## SiHCl3* → SiCl3* + H* on Si-terminated C54-TiSi2(111) with preadsorbed CH3 at 8.8 nm⁻², 1.36 nm² cell
r2SCAN+rVV10//rev-vdW-DF2 results
remark: the same calculation in rev-vdW-DF2 missed its lab check on clean surfaces' barriers; the barrier may be too high, as the path starts above the reactants' lowest state; the surface itself rearranges; the layer rearranges into a higher form than its reference, and a lower one may exist; may include a further rebuilding of the surface; a lower path, on which other bonds change too, may exist; the barrier may be too low, as DFT didn't follow the whole path
transition-state energy referenced to the vapour-phase reactant: 1.40 eV

## amorphous gallium zinc oxide with an atomic Ga:Zn ratio of 1:1, O atom (neighbours Ga at 1.81 Å (which has 4 O), Ga at 1.81 Å (4 O), Zn at 2.07 Å (4 O); 3.29 Å from the defect) at an O vacancy (charge +2; the missing O was bonded to 2 Ga and 1 Zn; nearest metals Ga at 1.6 Å, Ga at 2.0 Å, Zn at 2.0 Å, Zn at 3.0 Å and Zn at 3.4 Å)
HSE06 ΔSCF on r2SCAN geometries results
remark: not checked against measurements; a learned potential made the glass; includes a lasting rearrangement of the glass; without the cell's charged background, about 0.2 eV higher per unit of positive charge
O 1s core-level shift (CLS) from the mean O binding energy in the pristine film: -0.25 eV

## H-terminated Si(110) (one H per surface Si atom), etch step (*Si)(*SiH)SiCl2 + HCl(g) → (*Si)SiCl3 + *SiH2 (HCl breaking the Si-Si chain bond; once the site has reacted with 1 HCl), 1.25 nm² cell
transition-state theory on HSE06-D3(BJ)//r2SCAN+rVV10 results
remark: r2SCAN+rVV10 missed its lab check on barriers
common logarithm of the rate coefficient in s⁻¹ for crossing the barrier from the adsorbed state at 25 °C: -17.6
common logarithm of the rate coefficient in s⁻¹ for crossing the barrier from the adsorbed state at 250 °C: -5.1

## MoSi2 [I4/mmm], freestanding 2.94-nm-thick (110)-oriented thin film, 13 atomic layers, with 5.6 N atoms/nm² adsorbed in an ordered layer on the top face, 300 K, current along [1-1-1], by projection on atomic spheres
r2SCAN results
fraction of the ballistic conductance carried by the adsorbed N atoms: 2.6 %
proportion of the total ballistic conductance G_bal on the Mo and Si atoms of plane 1 from the top: 14.4 %
proportion of the total ballistic conductance G_bal on the Mo and Si atoms of plane 2 from the top: 4.8 %
proportion of the total ballistic conductance G_bal on the Mo and Si atoms of plane 3 from the top: 4.2 %
proportion of the total ballistic conductance G_bal on the Mo and Si atoms of plane 4 from the top: 4.2 %
proportion of the total ballistic conductance G_bal on the Mo and Si atoms of plane 5 from the top: 3.9 %

## Ti on Se's site in free-standing monolayer InSe
r2SCAN+rVV10 results
remark: the same atoms are lower as another defect; such values missed their lab check
(+1/+2) CTL above the VBM: -0.69 eV
(+1/+2) CTL below the CBM: 2.76 eV
vacuum-aligned ε(+2/+1): -6.96 eV
(0/+1) CTL above the VBM: 0.69 eV
(0/+1) CTL below the CBM: 1.38 eV
vacuum-aligned ε(+1/0): -5.58 eV

## ScAl [Pm-3m], Fe migration by the vacancy mechanism, on Sc's site, paired with a vacancy of Sc
RPBE on r2SCAN geometries results
remark: not checked against measurements; activation energies built on it missed their lab check
migration energy for three-dimensional diffusion: 1.27 eV
highest transition-state energy among the impurity hops, referenced to the ground-state impurity–vacancy complex: 1.27 eV

## reaction CH3* → CH2* + H* on Si-terminated Mo3Si(110) precovered with 7.4 CH3 per nm², 1.35 nm² cell
harmonic transition-state theory on rev-vdW-DF2 results
remark: this method missed its lab check on clean surfaces' barriers; the layer rearranges into a lower form than its reference; the layer has a lower arrangement that the search missed; the barrier may be too high, as the path starts above the reactants' lowest state
log10 of the reverse rate coefficient in s⁻¹ per surface site at 300 °C, for unit coverages of the reacting species: 6.9

## α-quartz SiO2(10-10) surface with 7.6 vicinal Si-OH groups per nm², etch step (*O)SiF3 + HF(g) + HF(g) → *OH + HF(g) + SiF4(g) (HF breaking the last Si-O back bond, with a second HF as the proton's relay; once the site has reacted with 2 HF), 1.31 nm² cell
HSE06-D3(BJ)//r2SCAN+rVV10 with a CCSD(T) cluster correction results
remark: r2SCAN+rVV10 missed its lab check on barriers; a higher saddle may lie on the way; the saddle covers only a later part of the step
energy barrier from the adsorbed reactants to the transition state: 1.79 eV
barrier height relative to the separated reactants: 0.74 eV